Simulation summary

cubic AlAs, Ga replacing Al, neutral defects at 1e20 cm⁻³ by HSE06 (partly with r2SCAN force constants) + T-matrix and Boltzmann transport (remark: the same calculation in r2SCAN missed its lab check) -> reduction in lattice thermal conductivity at 300 K 40 %, extra thermal resistivity at T = 300 K 6.7 m K/kW
interstitial oxygen in amorphous indium gallium zinc oxide (In:Ga:Zn = 5:1:6), at a site where it rests at charge 0 as a peroxide ion, with O bonded to In at 2.17 Å, Zn at 2.21 Å, In at 2.55 Å, and O bonded to In at 2.13 Å, In at 2.38 Å, In at 2.41 Å by HSE06 (remark: a learned potential made the glass; not checked against measurements, and a related check on crystals missed; one site in one model) -> transition level (0/2−) above E<sub>v</sub> 1.58 eV
Si<sub>4</sub>O<sub>5</sub>N<sub>2</sub> (amorphous), reaction Si-O + NH3 → Si-NH2 + H-O of one molecule with one Si-O bond, at one Si–O–Si bridge of 91° chosen for a low-energy transition state and product, scissile bond 1.67 Å, 3 O and 1 N around the attacked Si, 2 Si around the leaving O by transition-state theory on r2SCAN+rVV10 (remark: not checked against measurements; a learned potential made the glass; other bonds change too; the highest of 2 saddles; the molecule is no longer intact at the start; no tunnelling or back reaction) -> decadic logarithm of the kinetic prefactor in s⁻¹ with the zero-point vibrational term at 25 °C 15.2, log10 of the rate constant in s⁻¹ from the pre-reaction complex at 400 °C 7.0, decadic logarithm of the kinetic prefactor in s⁻¹ with the zero-point vibrational term at 400 °C 14.0, log10 of the rate constant in s⁻¹ from the pre-reaction complex at 900 °C 9.6, decadic logarithm of the kinetic prefactor in s⁻¹ with the zero-point vibrational term at 900 °C 13.7
neutral P atom interacting with a neutral Nb atom in vacuum, ΔE = E<sub>pair</sub> − ΣE_atom, lowest electronic state identified by scalar-relativistic CCSD(T) (remark: not checked against measurements; less sure, as one determinant describes the pair poorly) -> interaction energy at a separation of 1.2 Å 44.27 eV